Task: estimate the PET-OMat-S (machine-learned potential) result for Fe2CoNi5 (No. 47) (remark: without LO-TO splitting).
Answer: highest zone-center phonon 279 cm-1

Task: estimate the PBEsol result for HfTiMo2O10 (P-1) (remark: without LO-TO splitting).
Answer: highest zone-center phonon 964 cm-1

Task: estimate the PBEsol result for Ni2CoSi (No. 216) (remark: without LO-TO splitting).
Answer: highest zone-center phonon 308 cm-1

Q: What does PET-OMat-S (machine-learned potential) give for TiCr5Tl2 (No. 115) (remark: without LO-TO splitting)?
A: The highest zone-center phonon is 246 cm-1.

Task: estimate the MACE-MPA-0 (machine-learned potential) result for CaPdCl4 (I4/mcm) (remark: without LO-TO splitting).
Answer: highest zone-center phonon 296 cm-1

Q: What does PET-OMAD-S (machine-learned potential) give for Al2Ga6P2Sb5As (No. 8) (remark: without LO-TO splitting)?
A: The highest zone-center phonon is 344 cm-1.

Q: What does LDA give for In2PbF4 (No. 139) (remark: without LO-TO splitting)?
A: The highest zone-center phonon is 344 cm-1.

Task: estimate the PET-OMat-S+D3(BJ) (machine-learned potential) result for Ba3As2P (No. 189) (remark: without LO-TO splitting).
Answer: highest zone-center phonon 409 cm-1

Task: estimate the SevenNet-l3i5 (machine-learned potential) result for Zn3GeS4 (No. 25) (remark: without LO-TO splitting).
Answer: highest zone-center phonon 292 cm-1

Task: estimate the PET-OMat-S (machine-learned potential) result for Fe3CuSi4 (No. 146) (remark: without LO-TO splitting).
Answer: highest zone-center phonon 443 cm-1

Task: estimate the LDA result for SnGeS2 (No. 123) (remark: without LO-TO splitting).
Answer: highest zone-center phonon 174 cm-1

Q: What does EAM (force field) give for Ni2AgCu5 (C2/m) (remark: without LO-TO splitting)?
A: The highest zone-center phonon is 271 cm-1.